{"compound": "monoclinic Hf3NaN4(31-1) surface", "space_group": "C2/m", "method": "r2SCAN", "surface energy σ [J m-2]": 1.4}
{"compound": "tetragonal Ga2ZnSiAs4(102) surface", "space_group": "I-42m", "method": "r2SCAN", "surface energy σ [J m-2]": 0.8}
{"compound": "monoclinic Al3Ni7La2(100) surface", "space_group": "P2/m", "system": "without spin polarization", "method": "r2SCAN+rVV10", "surface energy σ [J m-2]": 1.8}
{"compound": "monoclinic Be3K4O5(100) surface", "space_group": "C2/c", "method": "r2SCAN", "surface energy σ [J m-2]": 0.4}
{"compound": "tetragonal Bi3In5(310) surface", "space_group": "I4/mcm", "method": "r2SCAN+rVV10", "surface energy σ [J m-2]": 0.5}
{"compound": "cubic Rh2HfGd(110) surface", "space_group": "Fm-3m", "method": "r2SCAN", "surface energy σ [J m-2]": 1.2}
{"compound": "triclinic RuZr15O32(02-1) surface", "space_group": "P1", "method": "r2SCAN", "remark": "may be polar", "surface energy σ [J m-2]": 1.4}
{"compound": "IrSi64", "space_group": "R-3m", "system": "(12-32) surface", "method": "r2SCAN", "remark": "perhaps lowered by a distortion", "surface energy σ [J m-2]": 1.4}
{"compound": "cubic dysprosium phosphide (DyP)", "space_group": "Fm-3m", "system": "(100) facet", "method": "r2SCAN", "surface energy σ [J m-2]": 0.8}
{"compound": "half-Heusler RuZrTe(331) surface", "method": "r2SCAN", "remark": "may be polar", "surface energy σ [J m-2]": 1.6}
{"compound": "monoclinic lead sesquioxide (Pb2O3)", "space_group": "P21/c", "system": "(20-1) facet", "method": "r2SCAN+rVV10", "surface energy σ [J m-2]": 0.7}
{"compound": "hexagonal GaCo3Ge2(11-21) surface", "space_group": "P6/mmm", "method": "r2SCAN", "surface energy σ [J m-2]": 1.8}